Calculations on monoclinic Ir$_{2}$Ba$_{7}$O$_{13}$ [No. 5] with r2SCAN yield a net magnetic moment of 0.00 μB per atom.

Calculations on cubic Pd$_{3}$YS$_{4}$ [No. 223] with r2SCAN yield a net magnetic moment of 0.00 μB per atom.

Calculations on Cs2GeF6 [Fm-3m] with r²SCAN+rVV10 yield a net magnetic moment of 0.00 μB per atom.

Calculations on marcasite-type NiSe$_{2}$ with r2SCAN yield a net magnetic moment of 0.00 μB per atom.

With HSE06, we obtain for rhombohedral perovskite TiHgO$_{3}$ [No. 161] a net magnetic moment of 0.00 μB per atom.

Calculations on triclinic MoIn$_{23}$Sc$_{8}$S$_{47}$Cl [No. 1] with r2SCAN (remark: the magnetic order is undecided) yield a net magnetic moment of 0.03 μB per atom.

Calculations on Nb2O5 [I4/m] with r2SCAN yield a net magnetic moment of 0.00 μB per atom.

With r²SCAN+rVV10, we obtain for orthorhombic Re$_{2}$MoAs$_{7}$ [No. 42] a net magnetic moment of 0.00 μB per atom.

With r2SCAN, we obtain for trigonal Bi$_{2}$CuNi [No. 164] a net magnetic moment of 0.00 μB per atom.

With HSE06, we obtain for tetragonal Be$_{2}$SeS [No. 122] a net magnetic moment of 0.00 μB per atom.

With r²SCAN+U, we obtain for orthorhombic TaTiCoO$_{6}$ [No. 35] a net magnetic moment of 0.00 μB per atom.

Calculations on monoclinic WZr$_{2}$Sc$_{6}$C$_{8}$ [No. 12] with r2SCAN yield a net magnetic moment of 0.00 μB per atom.

With r²SCAN+rVV10, we obtain for Au [R-3m] a net magnetic moment of 0.00 μB per atom.

Calculations on orthorhombic Ti$_{11}$B$_{10}$ [No. 65] with r2SCAN (remark: the magnetic order is undecided) yield a net magnetic moment of 0.00 μB per atom.

Calculations on monoclinic Mo$_{3}$V$_{2}$O$_{14}$ [No. 11] with r2SCAN yield a net magnetic moment of 0.00 μB per atom.

With r2SCAN, we obtain for trigonal CuSb [No. 164] a net magnetic moment of 0.00 μB per atom.

Calculations on hexagonal BaC$_{6}$ [No. 194] with r2SCAN yield a net magnetic moment of 0.00 μB per atom.

Calculations on 2H-WSeS [P63mc] with r2SCAN yield a net magnetic moment of 0.00 μB per atom.

With r2SCAN, we obtain for orthorhombic Ta$_{2}$TiC$_{3}$ [No. 71] a net magnetic moment of 0.00 μB per atom.

Calculations on Ba2LaCu4 [R-3m] with r²SCAN+rVV10 yield a net magnetic moment of 0.00 μB per atom.

Calculations on tetragonal Ra$_{9}$Sn$_{4}$O$_{18}$ [No. 83] with r2SCAN yield a net magnetic moment of 0.00 μB per atom.

Calculations on monoclinic SnCdAg$_{2}$Se$_{4}$ [No. 6] with r²SCAN+rVV10 yield a net magnetic moment of 0.00 μB per atom.

With r²SCAN+rVV10, we obtain for tetragonal AcBa$_{4}$AsS$_{4}$ [No. 87] a net magnetic moment of 0.00 μB per atom.

With r²SCAN+rVV10, we obtain for orthorhombic CdAgTlTe$_{2}$ [No. 62] a net magnetic moment of 0.00 μB per atom.

With HSE06, we obtain for trigonal K$_{4}$Rb$_{2}$SeS$_{2}$ [No. 164] a net magnetic moment of 0.00 μB per atom.

With r2SCAN, we obtain for trigonal Ti$_{3}$CO [No. 151] a net magnetic moment of 0.00 μB per atom.

Calculations on Sc2WO6 [P2/c] with r²SCAN+U yield a net magnetic moment of 0.00 μB per atom.

Calculations on tetragonal PbSr$_{4}$O$_{5}$ [No. 87] with HSE06 yield a net magnetic moment of 0.00 μB per atom.

With r2SCAN, we obtain for cubic Ga$_{3}$Ir$_{3}$Ge$_{4}$ [No. 229] a net magnetic moment of 0.00 μB per atom.

Calculations on orthorhombic CaSr$_{2}$ONF [No. 62] with HSE06 yield a net magnetic moment of 0.00 μB per atom.

Calculations on tetragonal ZnAs$_{2}$O$_{4}$ [No. 135] with r2SCAN yield a net magnetic moment of 0.00 μB per atom.

Calculations on monoclinic AgBa$_{3}$TeO$_{6}$Cl [No. 11] with r2SCAN yield a net magnetic moment of 0.00 μB per atom.